Calculated properties

Task: estimate the rev-vdW-DF2 result for the reaction NH3* + Cl* → NH2* + HCl* on Ir(111) precovered with 7.8 Cl per nm² (1.03 nm² cell) (remark: this method missed its lab check on clean surfaces' barriers; the layer rearranges into a higher form than its reference, and a lower one may exist; the barrier may be too high, as the path starts above the reactants' lowest state; the search may have missed a lower arrangement of the layer).
Answer: E_act vs. separately adsorbed reactants 1.78 eV and activation energy of the reverse reaction from the separately adsorbed products 0.34 eV

Task: estimate the rev-vdW-DF2 result for the reaction Ru(C6H6)(chd)* + O* → Ru(chd)* + cyclo[CH(O)CHCHCHCHCH]* on Ru(10-11) (chd: 1,3-cyclohexadiene) (remark: this method missed its lab check; only an estimate, as no saddle converged).
Answer: E_act vs. separately adsorbed reactants 1.07 eV